Computed values

formula, space group, theory, cell parameter a [Å], unit-cell parameter b [Å], c [Å], density [g/cm³], mean nearest-neighbour (NN) spacing [Å], lattice parameter β (conventional cell) [°]
Sr2GeO4 (strontium orthogermanate), "P21/c, monoclinic", HSE, 5.867, 7.232, 11.11, 4.927, 1.953, 116.9